DFT results

With a calculation of effective masses (r2SCAN on HSE06's structure, without spin-orbit coupling), we obtain for tetragonal LaNaO2 in I41/amd, no. 141 a magnitude of the exchange splitting of the valence band edge of 0.00 eV.